First-principles data

bare a-Al$_{2}$O$_{3}$, reaction Al* + H(Me2amd)(g) → Al(Me2amd)* + H* (on O) (Me2amd = N,N'-dimethylacetamidinate) at a top Al atom (originally bonded to 3 O), 1.11 nm² cell by r2SCAN+rVV10 (remark: not checked against measurements; one patch of a glass that a learned potential made) → reaction energy of the ligand's uptake -2.81 eV